{"compound": "amorphous InGaZnO₄ (a-InGaZnO₄)", "system": "O atom (bonded to 1 In, 1 Ga and 2 Zn; to 2 In and 1 Ga without the defect; 3.56 Å from the defect) at an O vacancy holding one H (charge -1; as H on metal; the missing O was bonded to 1 In and 3 Zn; nearest metals Zn at 1.7 Å, Zn at 1.9 Å, Zn at 2.6 Å, In at 3.1 Å and Ga at 3.3 Å)", "method": "r²SCAN", "remark": "such values missed their lab check; a learned potential made the glass; metals trap two of the electrons, and in HSE06 such forms are almost never as stable as charge +1", "quadrupole coupling C_Q of ¹⁷O [MHz]": -2.64, "field-gradient asymmetry η": 0.86}